At the rev-vdW-DF2 level, CHCC(O)CCHCHC(ads) on Ir(111) shows a shortest bond from adsorbate C to surface Ir of 1.99 Å, a longest C-C bond length within the adsorbate of 1.50 Å and a C-O bond length within the adsorbate of 1.22 Å.